{"compound": "Ge diffusion along the coincidence interface of Cu(111) with Ti-terminated TiN(111)", "system": "matched at 4:3 surface cells, rotated by 30°, TiN strained by -2.4% and -2.4%", "method": "r2SCAN", "remark": "this method missed its lab check; an idealized interface", "Q = E_f + Em along [-101] (E_f = 0 if no defect must form) [eV]": 1.43, "Q = E_f + Em along [1-21] (E_f = 0 if no defect must form) [eV]": 1.43}
{"compound": "H diffusion along the coincidence interface of Ru(0001) with N-terminated wurtzite AlN(000-1)", "system": "matched at 4:3 surface cells, rotated by 30°, AlN strained by 0.5% and 0.5%", "method": "RPBE", "remark": "the same calculation in r2SCAN missed its lab check; an idealized interface", "Q = E_f + Em along [2-1-10] (E_f = 0 if no defect must form) [eV]": 0.49, "Q = E_f + Em along [01-10] (E_f = 0 if no defect must form) [eV]": 0.49, "activation energy in the easiest direction minus the bulk value [eV]": -0.01, "effective boundary activation energy with segregation, Qgb + E_seg, minus the bulk activation energy (lowest-Q direction) [eV]": -0.03}
{"compound": "Ge diffusion along the Cu(111)/Ta-terminated WC-type TaN(0001) coincidence interface", "system": "matched at 4:3 surface cells, rotated by 30°, TaN strained by -0.6% and -0.6%", "method": "r2SCAN", "remark": "this method missed its lab check; an idealized interface", "Q = E_f + Em along [-101] (E_f = 0 if no defect must form) [eV]": 0.95, "Q = E_f + Em along [1-21] (E_f = 0 if no defect must form) [eV]": 0.95}
{"compound": "S diffusion along the coincidence interface of Cu(111) with two sheets of graphene", "system": "matched at 12:13 surface cells, rotated by 16.1°, graphene strained by -1.5% and -1.5%", "method": "RPBE+D4", "remark": "the same calculation in r2SCAN missed its lab check; an idealized interface", "Q = E_f + Em along [-101] (E_f = 0 if no defect must form) [eV]": 1.24, "Q = E_f + Em along [1-21] (E_f = 0 if no defect must form) [eV]": 1.24, "activation energy in the easiest direction minus the bulk value [eV]": -0.82, "effective boundary activation energy with segregation, Qgb + E_seg, minus the bulk activation energy (lowest-Q direction) [eV]": -2.27}
{"compound": "Cl migration along the Σ9 (114)[1-10] symmetrical tilt grain boundary in fcc Rh", "method": "PBEsol", "remark": "the same calculation in r2SCAN missed its lab check", "Q = E_f + Em along [1-10] (E_f = 0 if no defect must form) [eV]": 1.80, "Q = E_f + Em along [22-1] (E_f = 0 if no defect must form) [eV]": 2.55}
{"compound": "Sn diffusion in fcc Ir (bulk)", "method": "r2SCAN", "remark": "this method missed its lab check", "sum of migration energy and any defect formation energy [eV]": 3.88}
{"compound": "Hf diffusion along the Σ7 (21-30)[0001] symmetric tilt grain boundary in hcp Ru", "method": "PBEsol", "remark": "the same calculation in r2SCAN missed its lab check; may depend on the cell's width", "Q = E_f + Em along [0001] (E_f = 0 if no defect must form) [eV]": 4.07, "activation energy in the easiest direction minus the bulk value [eV]": -1.05, "effective boundary activation energy with segregation, Qgb + E_seg, minus the bulk activation energy (lowest-Q direction) [eV]": -3.09}
{"compound": "yttrium interfacial diffusion at the coincidence-lattice interface of Rh(111) against Al-terminated Al2O3(0001) in its α phase", "system": "matched at 3:1 surface cells, rotated by 30°, Al2O3 strained by -2.2% and -2.2%", "method": "PBEsol", "remark": "the same calculation in r2SCAN missed its lab check; an idealized interface; the cell's two interfaces act on each other across the thin layer", "Q = E_f + Em along [-101] (E_f = 0 if no defect must form) [eV]": 2.36, "Q = E_f + Em along [1-21] (E_f = 0 if no defect must form) [eV]": 2.36, "activation energy in the easiest direction minus the bulk value [eV]": -1.10, "effective boundary activation energy with segregation, Qgb + E_seg, minus the bulk activation energy (lowest-Q direction) [eV]": -3.04}
{"compound": "in-plane O diffusion at the Rh(111)/TiN(111) coincidence interface (N-terminated TiN)", "system": "matched at 16:13 surface cells, rotated by 13.9°, TiN strained by -0.4% and -0.4%", "method": "PBEsol", "remark": "the same calculation in r2SCAN missed its lab check; an idealized interface; metastable, as the host can rebuild around the defect", "Q = E_f + Em along [-101] (E_f = 0 if no defect must form) [eV]": 2.05, "Q = E_f + Em along [1-21] (E_f = 0 if no defect must form) [eV]": 2.05, "activation energy in the easiest direction minus the bulk value [eV]": 0.57, "effective boundary activation energy with segregation, Qgb + E_seg, minus the bulk activation energy (lowest-Q direction) [eV]": -0.70}
{"compound": "Cl diffusion in Cu (bulk)", "method": "rev-vdW-DF2", "remark": "the same calculation in r2SCAN missed its lab check", "sum of migration energy and any defect formation energy [eV]": 1.38}
{"compound": "oxygen interfacial diffusion at the coincidence-lattice interface of Ir(111) against Al-terminated Al2O3(0001) in its α phase", "system": "matched at 3:1 surface cells, rotated by 30°, Al2O3 strained by -1.1% and -1.1%", "method": "RPBE", "remark": "the same calculation in r2SCAN missed its lab check; an idealized interface; the cell's two interfaces act on each other across the thin layer", "Q = E_f + Em along [-101] (E_f = 0 if no defect must form) [eV]": 0.92, "Q = E_f + Em along [1-21] (E_f = 0 if no defect must form) [eV]": 0.92, "activation energy in the easiest direction minus the bulk value [eV]": -1.71, "effective boundary activation energy with segregation, Qgb + E_seg, minus the bulk activation energy (lowest-Q direction) [eV]": -3.40}
{"compound": "H diffusion along the coincidence interface of Ru(0001) with O-terminated α-quartz SiO2(0001)", "system": "matched at 13:4 surface cells, rotated by 13.9°, SiO2 strained by -0.9% and -0.9%", "method": "RPBE", "remark": "the same calculation in r2SCAN missed its lab check; an idealized interface; metastable, as the host can rebuild around the defect; some host atoms leave their sites in the lowest form", "Q = E_f + Em along [2-1-10] (E_f = 0 if no defect must form) [eV]": 1.49, "Q = E_f + Em along [01-10] (E_f = 0 if no defect must form) [eV]": 1.49, "activation energy in the easiest direction minus the bulk value [eV]": 1.00, "effective boundary activation energy with segregation, Qgb + E_seg, minus the bulk activation energy (lowest-Q direction) [eV]": -0.21}
{"compound": "O diffusion along the coincidence interface of Cu(111) with C-terminated 3C-SiC(-1-1-1)", "system": "matched at 13:9 surface cells, rotated by 13.9°, SiC strained by -1.4% and -1.4%", "method": "RPBE", "remark": "the same calculation in r2SCAN missed its lab check; an idealized interface", "Q = E_f + Em along [-101] (E_f = 0 if no defect must form) [eV]": 1.34, "Q = E_f + Em along [1-21] (E_f = 0 if no defect must form) [eV]": 1.34, "activation energy in the easiest direction minus the bulk value [eV]": 0.88, "effective boundary activation energy with segregation, Qgb + E_seg, minus the bulk activation energy (lowest-Q direction) [eV]": -0.24}
{"compound": "W diffusion along the coincidence interface between Cu (111) and the (0001) face of β-Si3N4", "system": "matched at 9:1 surface cells, rotated by 0°, Si3N4 strained by -0.3% and -0.3%", "method": "RPBE", "remark": "the same calculation in r2SCAN missed its lab check; an idealized interface", "Q = E_f + Em along [-101] (E_f = 0 if no defect must form) [eV]": 1.73, "Q = E_f + Em along [1-21] (E_f = 0 if no defect must form) [eV]": 1.73}
{"compound": "H solute diffusion in the bcc Nb lattice", "method": "PBEsol", "remark": "the same calculation in r2SCAN missed its lab check", "sum of migration energy and any defect formation energy [eV]": 0.15}
{"compound": "Ti diffusion along the coincidence interface of Ir(111) with Ti-terminated TiN(111)", "system": "matched at 16:13 surface cells, rotated by 13.9°, TiN strained by 0.8% and 0.8%", "method": "RPBE", "remark": "the same calculation in r2SCAN missed its lab check; an idealized interface; metastable, as the host can rebuild around the defect", "Q = E_f + Em along [-101] (E_f = 0 if no defect must form) [eV]": 3.60, "Q = E_f + Em along [1-21] (E_f = 0 if no defect must form) [eV]": 3.60, "activation energy in the easiest direction minus the bulk value [eV]": -0.55, "effective boundary activation energy with segregation, Qgb + E_seg, minus the bulk activation energy (lowest-Q direction) [eV]": -0.41}